Computed values

According to DD-PBE0 on HSE06 geometries, B on C's site next to O on C's site in 4H-SiC in P63mc (4H polytype, charge 0, spin 1/2, on the hexagonal site of C and the quasi-cubic site of C, about Cs symmetry, nucleus: Si with 4 C at 1.86 to 1.89 Å, 2.9 Å from the atom with the most spin, mean of 2 alike) has a net spin within the atom's Voronoi cell of 0.026 electrons.
At the HSE06 level, Si on N's site next to interstitial H in β-Si3N4 in P63/m (charge +1, spin 1/2, on the N site with 3 Si at a mean 1.74 Å, about Cs symmetry, nucleus: Si with 4 N at 1.68 to 1.97 Å and 1 Si at 2.36 Å, 2.36 Å from the atom with the most spin) (remark: this charge is never the stable one) shows a net spin within the atom's Voronoi cell of 0.128 electrons, a p-orbital spin population in the atom's PAW sphere of 0.030 electrons and an integrated d spin density inside the atomic PAW sphere of 0.029 electrons.
At the DD-PBE0 on HSE06 geometries level, H in an interstitial position adjacent to C in an interstitial position in diamond cubic elemental silicon in Fd-3m (charge 0, spin 1/2, about C1 symmetry, nucleus: Si with 1 C at 1.89 Å and 3 Si at 2.32 to 2.43 Å, 3.15 Å from the atom with the most spin) shows a net spin within the atom's Voronoi cell of 0.016 electrons.
At the DD-PBE0 on HSE06 geometries level, H in an interstitial position adjacent to a Ti-for-Hf substitution in monoclinic hafnium dioxide (charge 0, spin 1/2, about C1 symmetry, nucleus: Hf with 7 O at 2.04 to 2.24 Å, 3.51 Å from the atom with the most spin) shows a net spin within the atom's Voronoi cell of 0.001 electrons.